Simulation summary

formula	space group	case	method	remark	isotropic hyperfine parameter a(⁶⁹Ga) [MHz]	dipolar hyperfine coupling T(⁶⁹Ga) (A∥ = A_iso + 2T) [MHz]
wurtzite gallium mononitride	P63mc	Mn_{Ga}-Li_{i} pair, charge +1, spin 2, about C1 symmetry, nucleus: Ga with 4 N at 1.88 to 2.00 Å and 1 Li at 2.33 Å, 3.39 Å from the atom with the most spin	DFT-HSE06	the isotropic part lacks core polarization	21.8	1.50
beta-gallium sesquioxide	C2/m	In_{Ga}-Mg_{Ga} pair, charge 0, spin 1/2, on the Ga site with 6 O at a mean 2.00 Å and the Ga site with 6 O at a mean 2.00 Å, about C1 symmetry, nucleus: Ga with 4 O at 1.81 to 1.91 Å, 1.91 Å from the atom with the most spin	PBEsol on HSE06 geometries	the isotropic part lacks core polarization	-57.3	1.93